First-principles data

## tantalum carbide (TaC) (space group I4/mmm, No. 139), under -1.6% of biaxial strain in the (001) plane
GGA-PBE results
lattice parameter a: 3.116 Å
c lattice constant: 4.493 Å